## La₂Ni₃Si₂, (001) film, roughly 12 angstroms thick, using the ordered phase's crystallographic axes
optB88-vdW results
density of electronic states g(E) within roughly 0.2 eV on either side of the Fermi level: 0.686 states/eV per atom

## Sc6AlSn (P4/mmm), neutral Sn vacancy, 32-atom cell, from the pure elements
DFT-r2SCAN results
ΔEf: 4.24 eV

## La₂AgP₂O(110) (C2/m, no. 12), 4.0 Å thin film
DFT-r2SCAN results
ionization potential (IP): 2.91 eV

## ScZr₄Cu (P4/mmm, no. 123)
DFT-PBEsol results
atomic volume: 20.6 Å³/atom

## PbPo (Fm3̄m, no. 225), point defect Po_{Pb}×, 32-atom cell, Po-rich growth conditions
TPSS results
remark: doubtful: it includes the strain energy of another functional's geometry
ΔEf: 0.37 eV

## Mg₂Pt₆B (Fm3̄m, no. 225)
DFT-r2SCAN results
formation energy: -0.71 eV per atom

## InGaSe₂ (Pmma, no. 51), sheet, 2-layer stack
HSE06+D3 results
ionization potential (IP): 6.09 eV

## RbAuS₂O₈ (P1̄, no. 2), point defect Cuᵢ×, simulation box of 36 atoms
DFT-r2SCAN results
remark: doubtful: the cell isn't fully relaxed
calculated widest band gap in the vicinity of the Fermi level: 2.606 eV
calculated HOMO-LUMO gap: 0.684 eV